RPBE//r²SCAN+rVV10 run on α-cristobalite SiO2(101) with 4.9 single Si-OH groups per nm², reaction O-H* + Ir(EtCp)(cod) → O-Ir(cod)* + EtCpH (first ligand exchange; cod = 1,5-cyclooctadiene), 1.63 nm² cell (remark: r2SCAN+rVV10 missed its lab check on barriers; the saddle may be that of another motion) finished: surface reaction barrier from the adsorbed reactant, E_act = 1.25 eV, ETS − E(separated reactants) = 1.63 eV, reverse barrier from the adsorbed products = 0.15 eV, ΔE‡_overall, largest rise from any state to a subsequent one, desorption step included = 2.04 eV
r²SCAN-D4//ωB97X-D3(BJ) run on intermediate of the gas-phase ligand exchange Ir(acac)(CO)2 + SiH2I2 → IrI(CO)2 + SiH2IOC(CH3)(CHC(CH3)(O)), singlet, with both the old and the new bonds; acac: acetylacetonate (remark: not checked against measurements) finished: relative enthalpy at 298 K (vs. separated reactants) = 69.7 kJ mol⁻¹
r²SCAN+rVV10 run on Zr-substituted α-PbO2-type TiO2 (1 Zr_Ti per 16 f.u.), stress-free, space group C2 (remark: not checked against measurements; the α-PbO2-type cell's phonons weren't tested) finished: average bond length at the Ti sites = 1.942 Å, effective coordination number of Ti = 5.5, average bond length at the Zr sites = 2.068 Å, effective coordination number of Zr = 5.7
HSE06-D3(BJ)//r²SCAN+rVV10 run on dimerized Si(100)-(2×1) slab bearing one OH per dimer along one side of the row and one H per dimer along the other, reaction O-H* + MoO2Cl2 → O-MoO2Cl* + HCl at a full inhibitor layer of (dimethylamino)trimethylsilane (bound by SiMe3(NMe2) + H* → SiC3H9* + C2H7N; 3.4 per nm²), less one molecule per cell,, 1.18 nm² cell (remark: not checked against measurements; an unconfirmed saddle) finished: energy of the transition state with respect to the separated reactants = -0.03 eV, ETS − EIS, with the adsorbed state as initial state (IS) = 0.90 eV, change in transition-state energy due to the inhibitor (inhibited − uninhibited, most favorable site on each) = 0.26 eV
r²SCAN+rVV10 run on ferroelectric o-phase (Pca21) Hf0.5Zr0.5O2 (111) layer between two grounded Ru (0001) contacts, 6 cation planes thick, ordered alloy, hcp Ru strained to fit the film, abrupt single-domain model, polarization counted from cubic fluorite, with 1/2 N added for each outermost cation at its top interface (remark: not checked against measurements; such voltages were far off in lab checks, mostly with the wrong sign) finished: built-in potential Vbi (n-type Schottky barrier at the top electrode minus that at the bottom, at D = 0) = 0.18 V
PBEsol ΔSCF on r²SCAN geometries run on wurtzite ZnO (P63mc), Au on Zn's site, charge -1, atom: Zn with 4 O at 1.90 to 2.02 Å, 3.9 Å from the defect (remark: such values missed their lab check, which had only other elements) finished: Zn 2p XPS chemical shift relative to the defect-free host = -0.58 eV
optB88-vdW//rev-vdW-DF2 run on CHCHCH* on Si-terminated PtSi(011) (setting with b < a < c) (remark: the same calculation in rev-vdW-DF2 missed its lab check) finished: formation energy ΔEf with respect to gaseous CH4 and H2 = 2.90 eV
PBE0-D3(BJ) run on gas-phase reaction MoCl6 + NH3 → MoCl5(NH2) + HCl finished: imaginary frequency of the transition state (absolute value) = 249 1/cm, r‡(N···H), breaking = 1.126 Å, r‡(Mo···Cl), breaking = 3.612 Å, Cl-H distance of the forming bond at the TS = 1.708 Å, Mo-N distance of the forming bond at the TS = 2.146 Å
optB88-vdW//rev-vdW-DF2 run on reaction Mo(C6H6)* → Mo(cyclo[CCHCHCHCHCH])* + H* on Si-terminated tetragonal MoSi2(112) (remark: this method puts whole depositions too far uphill) finished: reaction energy relative to isolated adsorbed species, without coadsorbate interactions = -0.17 eV
DFT-r2SCAN run on P63mc phase of ZnO incorporating 2.6×10²¹ Br atoms per cm³ in place of 6.25% of its O atoms, periodic array of neutral dopants, at the undoped r2SCAN lattice (remark: not checked against measurements) finished: spin-orbit-induced change in the band-filling energy EF − Ec of the undoped host at equivalent rigid-band electron doping = 0.000 eV
harmonic transition-state theory on optB88-vdW//rev-vdW-DF2 run on the reaction SiH2F* → SiHF* + H* on Ni/Si-terminated NiSi(111) (remark: the same calculation in rev-vdW-DF2 missed its lab check on barriers) finished: 200 °C forward rate constant, log10(k/s⁻¹) = 7.2, 300 °C forward rate constant, log10(k/s⁻¹) = 8.1, 400 °C forward rate constant, log10(k/s⁻¹) = 8.8, log10 of the reverse rate coefficient in s⁻¹ per surface site at 300 °C, for unit coverages of the reacting species = 4.4
PBE0-D3(BJ)//ωB97X-D3(BJ) run on vapor-phase RhH(PF3)3 splitting into neutral RhH(PF3)2 and PF3 fragments (remark: not checked against measurements) finished: BDE(0 K) = 1.79 eV
r²SCAN on r²SCAN+rVV10 geometries run on (2×2)-O/Ru(0001) (0.25 ML, hcp hollow), surface Ru atom (bonded to 9 Ru, and to C of the adsorbate; 1.2 Å below the adsorbate-free surface's top heavy atom) beside intact adsorbed HCHO, coverage 0.99 per nm² finished: net Bader charge of the ruthenium atom in the ground state = 0.11 e, Bader charge on Ru in the core-hole state, including the charge of the hole = -0.22 e
optB88-vdW//rev-vdW-DF2 run on CCCHCHCC on a C54 TiSi2(131) surface terminated by both Si and Ti atoms (indexed with a < b < c) (remark: the same calculation in rev-vdW-DF2 missed its lab check) finished: formation energy ΔEf with respect to gaseous CH4 and H2 = 7.10 eV
r²SCAN+rVV10 run on 2-atom Ta nucleus on a Mo(110) substrate, lowest form found, unreacted with the surface (remark: this method missed its lab check) finished: island binding energy per atom with respect to well-separated adatoms (> 0 if bound) = 0.29 eV, detachment energy of one atom to an isolated adatom = 0.58 eV, excess energy per atom relative to the bulk metal = 0.94 eV, E_bind per atom, free-atom reference (positive = stable) = 7.36 eV
r²SCAN+rVV10 run on tetragonal-phase (P4mm) PbTiO3(001) with SrO-terminated SrMoO3(001) top and bottom contacts shorted together, 17 cation planes thick, ending in TiO2, cubic perovskite SrMoO3 strained to fit the film, abrupt single-domain model, planes counted from the interface that the polarization points away from (remark: not checked against measurements) finished: N(EF) in cation plane 7 = 0.00069 per eV per cation, N(EF) in cation plane 8 = 0.00042 per eV per cation, N(EF) in cation plane 9 = 0.035 per eV per cation, N(EF) in cation plane 10 = 0.0022 per eV per cation, N(EF) in cation plane 11 = 0.27 per eV per cation, N(EF) in cation plane 12 = 0.0050 per eV per cation
PBEsol + Boltzmann transport with a constant mean free path run on LuPtSi (Pnma), r2SCAN structure, axes b < a < c (remark: the same calculation in r2SCAN missed its lab check; so anisotropic that a polycrystal's value can lie far from the mean) finished: ordinary low-field Hall coefficient RH for B ∥ a at 295 K (negative for electrons) = 4.21 ×10⁻¹⁰ m³/C, ordinary Hall coefficient R0 at 295 K in a weak field parallel to b (negative for electron-like carriers) = -0.085 ×10⁻¹⁰ m³/C, ordinary part of the weak-field Hall coefficient at 295 K for H//c (RH < 0 if electron-like) = 2.83 ×10⁻¹⁰ m³/C, orientation-averaged normal Hall coefficient at 295 K (low field, negative for n-type conduction) = 2.32 ×10⁻¹⁰ m³/C
optB88-vdW//rev-vdW-DF2 run on CH2C(CH2)O(ads) → CH2C(CH)O(ads) + H(ads) on the Pt(111) surface (remark: the same calculation in rev-vdW-DF2 missed its lab check) finished: barrier height from the adsorbed reactant to the transition state = 1.05 eV
DFT-PBEsol run on CoSi2, type A step (close-packed edge, {100}-type riser) between (111) terraces, fluorite structure, unreconstructed, terrace ending in a whole Si-Co-Si layer, one layer high, from the vicinal (223) surface with terraces 15.2 Å wide, second lowest-energy edge termination in PBEsol at midway chemical potentials, whose least coordinated atom is Si with 5 neighbours, stoichiometric, for the Si atom with 8 neighbours within 2.76 Å finished: displacement Δz from the ideal bulk site along the outward normal of the vicinal surface = 0.06 Å, mean bond strain with respect to the bulk crystal = 0.2 %
RPBE on rescaled PBEsol geometries run on Cu (Fm-3m), solute W on the (111) surface, unreconstructed, with the B step (close-packed, with a triangular microfacet), on the vicinal (332) surface with terraces 11.7 Å wide, one W per 7.6 Å of step, with W attached to the step as an adatom finished: atomic magnetic moment of tungsten = 2.0 μ_B
r²SCAN+rVV10 run on a free-standing (001) film of 6 cation layers cut from polar orthorhombic (Pca21) ZrO2, polar axis c, at +3% biaxial strain, with 1 × (OH⁻ added on the positive face and H⁺ added on the negative face) per 28 Å² cell (remark: not checked against measurements; includes the effect of the field from its faces' net charge; rough, as the bare film leaves this phase) finished: adsorption energy ΔE_ads of H2O on the bare slab, normalized per pair of surface charges added (negative if stabilizing) = -0.715 eV
transition-state theory on ωB97M(2)//PBE0-D3(BJ) run on gas-phase reaction AlH2(OtBu) → AlH + tBuOH (remark: not checked against measurements) finished: log10 of the high-pressure-limit rate constant in s⁻¹ at 200 °C = -19.4, log10 of the high-pressure-limit rate constant in s⁻¹ at 300 °C = -13.6, log10 of the high-pressure-limit rate constant in s⁻¹ at 400 °C = -9.6
r²SCAN+rVV10 run on perovskite modification of LaAlO3, (001) film at +1% biaxial strain, space group Imma (remark: not checked against measurements) finished: proportion of the valence band edge derived from oxygen states = 0.96, relative contribution of La orbitals to the CB edge = 0.88, relative contribution of O orbitals to the CB edge = 0.12
PBEsol at r²SCAN's lattice run on B1 MgO, H_{i}-B_{Mg} complex, charge +2, Cs symmetry finished: hydrogen–oxygen bond distance in the defect center = 0.993 Å, H···A distance (A = nearest acceptor faced by the defect H, here O) = 2.265 Å, mean separation of the defect's boron atom from 3 neighbouring oxygen atoms = 1.407 Å